Glide on (11-22) with slip vector 1/3[-1-123] in osmium (space group P6_3/mmc, hexagonal) was studied in LDA on r2SCAN geometries (remark: not checked against measurements), where its unstable stacking fault energy (also relaxed sideways) equals 3069 mJ/m².

Within PBEsol on r2SCAN geometries, glide on (111) with slip vector 1/2[1-10] in indium(III) phosphide (space group F-43m, cubic) (in the glide set) (remark: not checked against measurements) is found to have a unstable stacking fault energy (also relaxed sideways) of 1105 mJ/m².

Slip by 1/2[1-10] on (111) in GaAs (space group F-43m) (in the shuffle set, under 2% tensile biaxial strain in the plane) was studied in r2SCAN (remark: not checked against measurements), where its unstable stacking fault energy (relaxed only along the normal) equals 1374 mJ/m², its fraction of the slip at the energy's maximum (relaxed only along the normal) equals 0.5 and its greatest restoring stress (relaxed only along the normal) equals 11.27 GPa.

Within PBEsol on r2SCAN geometries, slip by 1/2[110] on (001) in SiC (space group F-43m) (between atomic planes 1.09 Å apart) (remark: not checked against measurements) is found to have a unstable stacking fault energy (relaxed only along the normal) of 6811 mJ/m².

Glide on (121) with slip vector 1/2[1-11] in copper dialuminide (space group I4/mcm, tetragonal) (between atomic planes 1.17 Å apart) was studied in LDA on r2SCAN geometries (remark: not checked against measurements), where its unstable stacking fault energy (relaxed only along the normal) equals 1054 mJ/m².

Glide on (111) with slip vector 1/2[1-10] in carbon (space group Fd-3m, cubic) (in the shuffle set, under 3% compressive strain along the plane's normal, counting the work against that constant stress) was studied in r2SCAN (remark: not checked against measurements), where its unstable stacking fault energy (relaxed only along the normal) equals 11221 mJ/m², its fraction of the slip at the energy's maximum (relaxed only along the normal) equals 0.5 and its greatest restoring stress (relaxed only along the normal) equals 153.93 GPa.

Within r2SCAN, glide on (111) with slip vector 1/6[11-2] in aluminum nitride (space group F-43m, cubic) (in the glide set) (remark: not checked against measurements) is found to have a unstable stacking fault energy (relaxed only along the normal) of 2289 mJ/m², a fraction of the slip at the energy's maximum (relaxed only along the normal) of 0.5, a greatest restoring stress (relaxed only along the normal) of 40.86 GPa and a fault energy after the whole slip (relaxed only along the normal) of -167 mJ/m².

Slip by 1/2[1-10] on (110) in Pd (space group Fm-3m) was studied in PBEsol on r2SCAN geometries (remark: not checked against measurements), where its unstable stacking fault energy (relaxed only along the normal) equals 732 mJ/m².

Glide by [001] on the (110) slip plane of cobalt aluminide (space group Pm-3m, cubic) (under 2% compressive biaxial strain in the plane) was studied in LDA on r2SCAN geometries (remark: not checked against measurements), where its unstable stacking fault energy (relaxed only along the normal) equals 2067 mJ/m².

Glide by [010] on the (001) slip plane of niobium arsenide (space group I4_1md, tetragonal) (between atomic planes 1.97 Å apart) was studied in RPBE on r2SCAN geometries (remark: not checked against measurements), where its unstable stacking fault energy (relaxed only along the normal) equals 1705 mJ/m².

Glide on (0001) with slip vector 1/3[11-20] in molybdenum phosphide (space group P-6m2, hexagonal) was studied in LDA on r2SCAN geometries (remark: not checked against measurements), where its unstable stacking fault energy (also relaxed sideways) equals 2285 mJ/m².

Glide on (111) with slip vector 1/6[11-2] in gallium antimonide (space group F-43m, cubic) (in the glide set, under 3% tensile strain along the plane's normal, counting the work against that constant stress) was studied in LDA on r2SCAN geometries (remark: not checked against measurements), where its unstable stacking fault energy (relaxed only along the normal) equals 985 mJ/m² and its fault energy after the whole slip (relaxed only along the normal) equals 48.0 mJ/m².